Calculated properties

InGaZnO4 (space group P2/m), H_i–Ga_Zn pair, compositionally ordered alloy by PBE0 (remark: at or just beyond a band edge in HSE06) => ε(2+/0) − E_v 3.54 eV, E_c − ε(2+/0) 0.14 eV
ordered Ba0.5Ca0.5ZnGe (space group P-3m1), (10-11) slab, Ca termination above Zn and, on the other side, Zn termination above Ge by r²SCAN => mean surface energy γ 0.89 J m-2, azimuthally averaged mean surface stress (tensile > 0) 1.2 N/m
Ag2SnSe3 (space group Imm2), Ag_i, at the chemical potential limit most favorable to the defect by r²SCAN+rVV10 with HSE06 band edges => formation energy E_f of the defect with charge +1 for a Fermi level at the top of the valence band 0.36 eV, formation energy E_f of the defect with charge 0 for a Fermi level at the top of the valence band 0.41 eV
antifluorite K2PtCl6, (111) slab, KCl3 termination above Pt by r²SCAN+rVV10 => surface energy 0.2 J m-2